Calculated properties

## potassium sodium oxide KNa5O3 [P21/m, monoclinic]
PBE results
K0: 38 GPa